First-principles data

Ru$_2$Si (space group Pnma), (010) face, slab thickness = 8.0 Å
functional: r²SCAN
⟨d$_{NN}$⟩: 2.408 Å
z$_{max}$ − z$_{min}$ of the slab's atomic positions: 6.037 Å
closest atom–atom distance: 2.373 Å

TaIrSi (space group P2$_1$/m), Zn substitutional on Si (ZnSi) (next to 5 Ir and 4 Ta), on 1 of 12 sublattice sites
functional: r²SCAN+SOC
remark: doubtful: it includes the strain energy of another functional's geometry
substitutional energy: 1.75 eV

BaSrCuGe, (11$\bar{2}$0)-cut slab, ≈9-Å-thick layer, indices in the ordered crystal's lattice basis
functional: SOGGA
calculated band-gap energy: 0.00 eV

Nb$_2$V$_3$Al (space group P6$_3$/mmc), (10$\bar{1}$0) face, slab thickness = 12.7 Å
functional: HISS
WF: 4.03 eV

Sr$_3$CaSn$_2$O$_8$ (space group Amm2)
functional: rigid-ion Morse (force field)
remark: doubtful: the cell and its end members may not have kept one structure
energy of mixing ΔE$_{mix}$ (reference states: Sr$_2$SnO$_4$ and Ca$_2$SnO$_4$, both in space group I4/mmm): 8.695 meV atom⁻¹

In4NP2As (space group Cm), (010) surface, 10.1 Å film
functional: HSE06
calculated smallest valence-to-conduction band gap at the same k-point: 1.156 eV

Pd6Cu2Ge (space group P-62m), (10-10) surface, 6.3 Å film
functional: r²SCAN
WF: 4.79 eV

Ba$_2$YAg$_3$Bi$_4$ (space group P$\bar{4}$m2), neutral Ag-site vacancy (VAg) (5-fold site), 30 atoms per supercell
functional: r²SCAN
density of states within about 0.4 eV of the Fermi energy: 0.359 states/eV per atom